Calculations on the gas-phase dissociation S3⁺ (rearranged) → S2⁺ + S (parent molecule: trisulfur) with ωB97M-V//ωB97X-D3(BJ) (remark: not checked against measurements) yield a dissociation energy at 0 K of 2.87 eV.